Crystal, System, Theory, Remark, ⁶⁷Zn quadrupolar coupling constant C_Q [MHz]
amorphous InGaZnO4, "Zn atom (bonded to 4 O; 3.85 Å from the defect) at interstitial H (charge +1; as a hydroxyl; nearest metals Zn at 2.3 Å, Ga at 2.5 Å, Zn at 2.6 Å, Ga at 2.7 Å and Zn at 3.4 Å)", LAK on r2SCAN geometries, such values missed their lab check; a learned potential made the glass, 17.4